SnPtS4 in P2/m
functional: PET-MAD-S 1.6+D3(BJ) (machine-learned potential)
volume per atom: 20.7 Å^3/atom

tetragonal HfTi2CN2 in I4/mmm, (110) facet, thickness t = 8.8 Å
functional: DFT-PBEsol
mean nearest-neighbor separation: 2.069 Å
height difference between the highest and lowest nuclei in the film: 6.766 Å
shortest interatomic contact: 1.960 Å

monoclinic Mo2W2Ta in C2/m
functional: PET-OMat-S (machine-learned potential)
E_f: -0.08 eV atom⁻¹

hexagonal YLa in P-6m2, (11-20) facet, thickness t = 5.4 Å
functional: DFT-PBEsol
surface energy per unit area: 0.99 J/m^2